Calculated properties

r2SCAN meta-GGA predicts that ZrNbC2 in P4/mmm, #123 has a V/N of 12.1 A^3/atom.

r2SCAN meta-GGA gives AlSi2As in P3m1 a ρ of 3.05 g cm⁻³, a formation energy ΔEcp relative to the most competing phases of 38 meV atom⁻¹, a cohesive energy Ec of 4.22 eV atom⁻¹ and a density of states at the Fermi level of 0.07 per eV per atom.

AMSET without the carriers' screening of phonons (r2SCAN's bands fitted to HSE06's, with spin-orbit coupling) predicts that BaCu2SiTe4 in P3121 (temperature: 600, bands: hse06, carriers: electrons, doping: 19) has a μe (AMSET, 600 K) of 26 cm2/V·s, a μe (AMSET, 600 K, second-best axis) of 29 cm2/V·s, a fraction of electron scattering due to polar phonons in the pure crystal at 600 K of 98 %, a polar optical phonon scattering rate of electrons in the pure crystal at 600 K of 86.2 per ps, an electron mobility at n = 10¹⁹ cm⁻³ and 600 K (AMSET) of 22 cm2/V·s and an electron conductivity σn at 600 K (10¹⁹ electrons/cm³, AMSET) of 35 S/cm.

HSE06 hybrid DFT gives PtInSe3 in P-3m1 a calculated Eg^dir of 1.03 eV.

r2SCAN meta-GGA gives NaNb2CO2 in P63/mmc, #194 a calculated electronic band gap of 0.00 eV.

r2SCAN meta-GGA gives a (001)-oriented Ca7LaPt2 surface in C2/m, #12 a surface energy γ of 0.37 J/m2.

r2SCAN meta-GGA predicts that La2YO4 in Fd-3m, #227 has an intermediate-to-maximum principal plasma frequency ratio of 1, an α_sol (flat surface) of 82 %, a daylight transmittance at a film thickness of 10 nm of 79 %, a −Re(ε)/Im(ε) at a wavelength of 633 nm of 0.00, a spectral reflectance at 633 nm of 14 % and a polarization contrast in reflectance at 633 nm of 0 points.

r2SCAN+rVV10 predicts that a (20-1)-oriented AgTe7 surface in C2, #5 has a surface energy γ of 0.24 J/m2.

r2SCANh gives GeWO4 in P213, #198 a static dielectric constant ε0 of 11.5.

r2SCAN meta-GGA gives BeBON in R3m, #160 a formation energy from the elements of -2.03 eV atom⁻¹.

perturbation theory (r2SCAN) predicts that NaAlAs4 in Pnma, #62 (temperature: 600, bands: hse06, carriers: electrons, doping: 19) has an ε∞ (AMSET input) of 10.4.

revTPSS predicts that ScCo4In in F-43m, #216 has a formation energy from the elements of -0.21 eV atom⁻¹.

r2SCAN meta-GGA predicts that Sc4Hf3O12 in P-1, #2 has a static dielectric constant ε0 of 23.6.

r2SCAN meta-GGA gives Mg2ZrSnO6 in R3 (temperature: 300) a κL along c at room temperature (r2SCAN-BTE) of 9.69 W/m-K.

r2SCAN+rVV10 predicts that a (010)-oriented Au2SiTe3 surface in Cc, #9 has a surface energy γ of 0.38 J/m2.

perturbation theory (r2SCAN) gives monoclinic GaTe an ε∞ (AMSET input) of 8.7.

r2SCAN+D4 gives the (001) surface of SbOF in P212121 an ionisation energy of 6.10 eV.

DFT (PBEsol) gives Rb3P6N11 in P4bm a K0 of 144 GPa.

r2SCAN meta-GGA gives Ta3WN4 in P-6m2, #187 a formation energy from the elements of -1.05 eV atom⁻¹.

r2SCAN+rVV10 predicts that a (0001)-oriented SnTa2Se4 surface in R-3m, #166 has a vacuum work function of 5.46 eV.

G0W0 from r2SCAN gives Si2BP in I-42d a calculated lowest direct G₀W₀ quasiparticle gap including SOC of 1.07 eV and a lowest direct bandgap relative to the fundamental bandgap (one-shot GW with spin-orbit interaction) of 0.00 eV.

r2SCAN+rVV10 gives ZnBeS2 in I-42d, #122 a formation energy from the elements of -1.09 eV atom⁻¹.

r2SCAN meta-GGA gives a (0001)-oriented Na3F2 surface in R-3m, #166 a surface energy γ of 0.47 J/m2.

r2SCAN meta-GGA predicts that RaCu2O4 in Cmmm, #65 (temperature: 300) has a κL along c at room temperature (r2SCAN-BTE) of 4.87 W/m-K.

r2SCAN meta-GGA predicts that Ti2VB3 in Cmcm, #63 has a ρel-ph (T = 300 K, lowest-resistivity direction) of 9.42 μΩ cm, an electrical resistivity anisotropy ratio (max/min) of 3.66, a Ziman resistivity ρe-ph at T = 77 K (r²SCAN) of 0.70 μΩ cm, a temperature coefficient of the phonon-limited resistivity at room temperature in r2SCAN of 0.485 % per K, a τ_Drude (300 K, r2SCAN) of 15.0 fs and a Drude plasma frequency calculated with r2SCAN of 4.30 eV.

r2SCAN meta-GGA gives Cr4C3N in Pmm2 a shear modulus G of 282 GPa and a Young's modulus E of 674 GPa.

r2SCAN+rVV10 gives Rb3CuAu3 in Cmcm, #63 a formation energy from the elements of -0.13 eV atom⁻¹.

r2SCAN meta-GGA gives a (10-11)-oriented K3Ta3O6(BO3)2 surface in P-62m, #189 a surface energy γ of 1.19 J/m2.

r2SCAN meta-GGA gives Ag3Ge in Pmmn, #59 a ρ of 9.46 g cm⁻³, a formation energy ΔEcp relative to the most competing phases of 126 meV atom⁻¹, a cohesive energy Ec of 2.99 eV atom⁻¹ and a density of states at the Fermi level of 0.28 per eV per atom.

r2SCAN meta-GGA predicts that Li3CdGeP3 in Cc, #9 has a calculated electronic band gap of 1.33 eV.

r2SCAN meta-GGA predicts that a (311)-oriented GaSn7 surface in P-43m, #215 has a surface energy γ of 0.66 J/m2.

r2SCAN+U+rVV10 gives SrPb3Mn4S4Br8 in Pm, #6 a maximum atomic magnetic moment μ_max of 4.43 μB, a magnetisation μ0M of 0.00 T and a ferromagnetic stabilization energy relative to the lowest competing magnetic order of -12 meV per magnetic atom.